| formula | space group | lab value | functional | result |
|---|---|---|---|---|
| PdH | P3m1 | PdH (NaCl type, Fm-3m): superconducting temperature 9 K | isotropic Eliashberg theory in PBEsol | isotropic Migdal–Eliashberg critical temperature 1.8 K |
| InHI2 | Immm | - | r²SCAN | magnetization M 0.00 Bohr magnetons per atom |
| strontium dihydride | P4_2/mnm | SrH2 (orthorhombic, Pnma): density 3.26 g/cm³ | HSE | calculated minimum direct energy gap 3.64 eV; density 2.50 g cm⁻³; ΔE vs. competing phases 130 meV per atom |
| Ba2CdSe3 | Pnma | - | HSE | calculated band gap 2.54 eV |